Computed values

Calculations on V_Al^0 in ordered AlAs0.75P0.25 in P-43m, cubic (32-atom simulation cell, with respect to the elemental phases) with MACE-MPA-0 (machine-learned potential) yield a formation energy of 3.50 eV. With r2SCAN meta-GGA, we obtain for the (100) surface plane of Be3Ni in I4/mmm, tetragonal (film 7.8 angstroms in thickness) (remark: doubtful: it includes the strain energy of another functional's geometry) a surface energy of 2.47 J/m². With LDA+U, we obtain for a freestanding sheet of FeOCl in Pmmn, orthorhombic (thickness 1 layer) a net magnetic moment of 1.67 μB per atom. With DFT (PBE), we obtain for the (10-10) surface plane of TlSe in P63/mmc, hexagonal (film 17.9 angstroms in thickness) a work function of 4.82 eV. With AM05, we obtain for the (11-20) surface plane of SrMgSeTe in R3m, rhombohedral (film 8.7 angstroms in thickness) an electron affinity of 2.42 eV. With DFT (PBE), we obtain for Si_P in beta-BaZrP2O8 (site fraction 1/6) (remark: doubtful: it includes the strain energy of another functional's geometry) a substitution energy of 1.13 eV. Calculations on Ga_Si in Zr3SiO8 in P-43m, cubic (site fraction 1/4) with DFT (PBEsol) yield a calculated widest gap near the Fermi level of 3.990 eV and a calculated gap between filled and empty levels of 0.000 eV. With DFT (PBE), we obtain for V_Si^0 (site 5 of 5) in SnSi5Ge6 in Pm, monoclinic (24 atoms/cell) a mean outward shift of the defect site's first shell of neighbours of -0.099 Å and a largest shift of a host atom of 0.360 Å. With DFT (PBEsol), we obtain for ordered SrTe0.75S0.25 in Pm-3m, cubic a volume of 33.9 Å³ per atom. With DFT (PBEsol), we obtain for V_Ge^0 (site 2 of 4) in ordered Si0.5Ge0.5 in P3m1, trigonal (32 atoms/cell) a mean outward shift of the defect site's first shell of neighbours of -0.275 Å and a largest shift of a host atom of 0.285 Å. Calculations on A15 Nb3Al with DFT-LDA yield a density of states within about 0.4 eV of the Fermi level of 1.257 states/eV per atom. With DFT (PBE), we obtain for the (110) surface plane of Heusler VCo2Sn (film 4.3 angstroms in thickness) (remark: doubtful) a density of states within about 0.2 eV of the Fermi level of 1.150 states/eV per atom, a spin polarisation near the Fermi level of 4.32 % and a largest spin moment on one atom of 0.626 μB. Calculations on the (11-20) surface of MgZn4S5 in R3m (7.8 Å film) with HSEsol yield a calculated band gap of 3.80 eV. Calculations on Ti_Pt (next to 6 Se) in PtSSe in P3m1, trigonal (site fraction 1/8) with SevenNet-l3i5+D3(BJ) (machine-learned potential) yield a substitution energy of -2.27 eV. Calculations on the (010) surface plane of GeSi5 in Imm2, orthorhombic (d_slab = 11.6 Å, hydrogen termination) with DFT (PBE) (remark: doubtful: it includes the strain energy of another functional's geometry) yield a surface energy relative to the bulk and H2 molecules of 0.139 J/m². With HSE06 hybrid DFT, we obtain for the (11-20) surface plane of ordered Si0.5Ge0.25Sn0.25 in R3m, rhombohedral (d_slab = 10.3 Å, hydrogen termination) a calculated band gap of 1.64 eV.